First-principles data

Calculations on In<sub>Hg</sub> (9-fold site) in orthorhombic Hg<sub>3</sub>Ca<sub>5</sub> (No. 69) (1/12 substitution) with r2SCAN+SOC yield an average DOS within approximately ±0.4 eV of the Fermi level of 0.789 states/eV per atom.
With DFT (r2SCAN), we obtain for chalcopyrite AlAgS<sub>2</sub> a Hill-averaged shear modulus G<sub>H</sub> of 20.42 GPa, an isotropic Young's modulus in the Voigt–Reuss–Hill (VRH) scheme of 55.91 GPa, an elastic stiffness coefficient c<sub>11</sub> of 92.58 GPa, an elastic stiffness coefficient c<sub>12</sub> of 61.59 GPa, an elastic stiffness coefficient c<sub>13</sub> of 61.82 GPa and an elastic stiffness coefficient c<sub>33</sub> of 83.78 GPa.
Calculations on an orthorhombic CdMgSSe(110) slab (No. 31) (10.8 Å thick) with DFT (LDA) yield an ionization potential (IP) of 6.24 eV.
With DFT (r2SCAN), we obtain for a trigonal GaB<sub>2</sub>P<sub>2</sub>Sb(11-20) slab (No. 156) (7.2 Å thick) an ionization potential (IP) of 5.06 eV.
Calculations on trigonal Ca<sub>3</sub>Al<sub>3</sub>Si<sub>2</sub>NbO<sub>14</sub> (No. 150) with GW (G0W0@r2SCAN) yield a calculated largest energy gap near the Fermi level of 6.576 eV and a calculated HOMO-LUMO gap of 6.576 eV.
Calculations on neutral Va<sub>Ge</sub> in cubic Co<sub>7</sub>Zr<sub>4</sub>Ge<sub>6</sub> (No. 229) (34 atoms per supercell) with DFT (r2SCAN) yield an average DOS within approximately ±0.4 eV of the Fermi level of 0.584 states/eV per atom.
Calculations on hexagonal TiSiO<sub>4</sub> (No. 186) with evGW0@r2SCAN yield a calculated E<sub>gap</sub> of 7.48 eV.
With hybrid DFT (HSE06), we obtain for a tetragonal AlCu<sub>3</sub>Ni<sub>4</sub>(100) slab (No. 139) (9.0 Å thick) a calculated E<sub>gap</sub> of 0.00 eV.
With DFT (r2SCAN), we obtain for Cr substituting for Mo (14-fold site) in TiNb2Mo4Al (R-3m) (1 in 16) an average DOS within approximately ±0.4 eV of the Fermi level of 0.920 states/eV per atom, a near-E<sub>F</sub> spin polarization of -0.76 %, a net μ<sub>spin</sub> per cell of 2.3 μ_B and a maximum local spin moment of 2.863 μ_B.
Calculations on NbMoW6 (Pmmm) with r2SCAN+SOC yield an average DOS within approximately ±0.4 eV of the Fermi level of 0.394 states/eV per atom.
Calculations on the (100) surface of BaMg2As2 (I4/mmm) (4.3 Å film) with DFT (LDA) yield an ionization potential (IP) of 3.94 eV.
With r2SCAN+SOC, we obtain for Si substituting for Ge (site 1 of 2) in La8Ge5Sn (I-4) (1 in 10) an average DOS within approximately ±0.4 eV of the Fermi level of 0.401 states/eV per atom.
With hybrid DFT (HSE06), we obtain for an orthorhombic BiMnO<sub>4</sub>(010) slab (No. 65) (10.1 Å thick) (remark: doubtful: it includes the strain energy of another functional's geometry) a surface energy γ of 0.77 J m-2.
Calculations on neutral Va<sub>Sr</sub> in monoclinic BiZnSrSb (No. 12) (supercell size: 32 atoms, reference: pure elements) with DFT (r2SCAN) (remark: doubtful) yield a formation energy E<sub>f</sub> of 3.11 eV.
With r2SCAN+SOC, we obtain for C<sub>Ge</sub> (site 7 of 7) in monoclinic SnSi<sub>6</sub>Ge<sub>7</sub> (No. 8) (1/21 substitution) a substitutional energy of 1.43 eV.
With DFT (r2SCAN), we obtain for monoclinic Sc<sub>6</sub>As<sub>2</sub>S (No. 12) a B<sub>0</sub> of 83 GPa.
Calculations on a hexagonal Al<sub>4</sub>MgSr(10-10) slab (No. 191) (12.0 Å thick) with DFT (PBEsol) (remark: doubtful) yield an average DOS within approximately ±0.2 eV of the Fermi level of 0.553 states/eV per atom.
Calculations on Cs2RbMg12As9 (Cmmm) with SevenNet-0 (machine-learned potential) yield a cell volume per atom of 27.2 Å^3/atom.
Calculations on an orthorhombic CrNb<sub>5</sub>(010) slab (No. 65) (13.4 Å thick) with r2SCAN+rVV10 yield a work function of 4.65 eV.
With PBEsol+DMFT, we obtain for tetragonal CdHg<sub>2</sub>Ti (No. 123) a largest screened d-shell local moment in the paramagnetic phase of 0.901 μ_B and a maximum short-time (τ = 0) d-shell moment of 1.989 μ_B.
With DFT (r2SCAN), we obtain for rhombohedral HgMg<sub>3</sub>TeSe<sub>3</sub> (No. 160) a formation energy per atom of -1.06 eV per atom.
Calculations on a monoclinic MoTa<sub>3</sub>(100) slab (No. 12) (9.2 Å thick) with N12 yield a work function of 4.40 eV.
Calculations on the (010) surface of PdCu4 (C2/m) (7.3 Å film) with mBEEF (remark: doubtful: it includes the strain energy of another functional's geometry) yield a surface energy γ of 1.41 J m-2.
With DFT (PBEsol), we obtain for a monoclinic Y<sub>2</sub>MgF<sub>8</sub>(010) slab (No. 12) (10.5 Å thick) an ionization potential (IP) of 8.33 eV.